With DFT-PBE, we obtain for monoclinic CuAgGeSe₃ (Cm) a volume of 24.4 Å³ per atom.